Computed values

* Zr2TiIn (P4/mmm, #123), neutral Va_Ti defect, periodic cell with 32 atoms: r2SCAN meta-GGA average outward relaxation of the first-neighbor shell around the defect -0.009 Å, largest displacement magnitude among host-lattice atoms 0.023 Å
* BaCo2F6 (P-31m, #162): PET-OMat-S (machine-learned potential) lowest q = 0 optical phonon frequency ν_opt (minus sign if imaginary) 69.47 cm-1